{"compound": "InAs (110) surface, otherwise clean", "system": "reaction CH3* → CH2* + H* (decomposition of an adsorbed fragment; the group's H moves to a surface As atom that is bonded to its site, and its C atom bonds to a surface In atom that is two bonds from its site) at two bonded surface atoms (In-CH3 and As-H), 1.57 nm² cell", "method": "r2SCAN+rVV10", "TS distance between the H and As atoms that become bonded [Å]": 1.79, "TS distance between the C and In atoms that become bonded [Å]": 2.33, "d(C–H) at the TS (bond cleaved) [Å]": 1.48, "lower bound on the imaginary frequency of the transition state [1/cm]": 1466}